{"formula": "ordered K0.5Na0.5Cl", "sg": "P4/mmm, tetragonal", "xc": "PBEsol", "mean atomic volume [Å^3/atom]": 26.6}
{"formula": "Ti2CuAl", "sg": "I4/mmm", "xc": "MACE-MPA-0 (machine-learned potential)", "mean atomic volume [Å^3/atom]": 15.4}